## Ta3TiS8 (P-3m1)
r2SCAN, for the best-conducting or the mean polarisation results
remark: above a zero of ε1 at 1.53 eV that is too damped to count
ħω_p of the lowest plasmon (most conductive polarisation or polarisation average): 21.76 eV

## Ba2TaNbO6 (Fm-3m)
r2SCAN, for the best-conducting or the mean polarisation results
ħω_p of the lowest plasmon (most conductive polarisation or polarisation average): 2.03 eV